Calculated properties

Compound; Space group; System; Theory; Result
KLiZnS2; I-4m2; lattice parameters set to RbLiZnS2 values; DFT-PBEsol; bulk modulus 26 GPa
MgRuIn; Amm2; -3.6% biaxial strain parallel to (001), zero out-of-plane strain; DFT-HSE06; "D(E) averaged from about 0.2 eV below to about 0.2 eV above EF 0.266 states/eV per atom; elastic strain energy 44.41 meV per atom; direction-averaged in-plane stress σip (positive for tension) -12.82 GPa"